Calculated properties

compound & symmetry & case & method & Li magnetic moment [μ_B] & V_rel [Å³] & shortest lithium-hafnium distance [Å] \\
\hline
Hf & P63/mmc & substitutional lithium dopant & DFT-r2SCAN & 0 & -4.8 & 3.11 \\